Simulation summary

formula & case & theory & remark & ¹⁷O quadrupolar coupling constant C_Q [MHz] & EFG asymmetry parameter η \\
\hline
amorphous InGaZnO4 of low density (5.24 g/cm³) & O atom (bonded to 1 In, 1 Ga and 1 Zn; 2.78 Å from the defect) at an O vacancy holding two H (charge +2; as one H on metal and a hydroxyl; the missing O was bonded to 2 Ga and 2 Zn; nearest metals Ga at 1.8 Å, Ga at 1.9 Å, Zn at 2.6 Å, Zn at 3.4 Å and Zn at 3.6 Å) & r2SCAN & such values missed their lab check; a learned potential made the glass; includes a lasting rearrangement of the glass & -5.36 & 0.84 \\